uncovered (110) face of tantalum, surface Ta atom (bonded to 10 Ta, and to 2 F of the adsorbate; level with the adsorbate-free surface's top heavy atom) beside reacted ClF3 (split into Cl (on Ta) and 3 × F (on Ta)), coverage 0.81 × 10¹⁴ cm⁻² / r2SCAN ΔSCF on r2SCAN+rVV10 geometries (remark: its lab check passed, but had no case like this; other products may be lower) / core-level Ta 4f7/2 binding energy (from the Fermi level, calibrated to one measured line) 22.43 eV / core-level Ta 4f7/2 binding-energy shift (relative to the substrate's own line) 0.86 eV / initial-state part of the Ta 4f7/2 shift (relative to the substrate's own line) 0.98 eV / final-state (screening) part of the Ta 4f7/2 shift (relative to the substrate's own line) -0.12 eV